NbI5 + Al(C2H5)3 → Nb(C2H5)I4 + Al(C2H5)2I (gas-phase ligand exchange) | transition-state theory with Eckart tunneling on ωB97M-V//ωB97X-D3(BJ) (remark: not checked against measurements; one step's saddle wasn't found in DFT; overstated, as the saddle lies below the reactants) | common logarithm of the high-pressure limiting rate coefficient in cm³ molecule⁻¹ s⁻¹ at 100 °C -13.0 | common logarithm of the high-pressure limiting rate coefficient in cm³ molecule⁻¹ s⁻¹ at 200 °C -13.8 | common logarithm of the high-pressure limiting rate coefficient in cm³ molecule⁻¹ s⁻¹ at 300 °C -14.2 | common logarithm of the high-pressure limiting rate coefficient in cm³ molecule⁻¹ s⁻¹ at 400 °C -14.5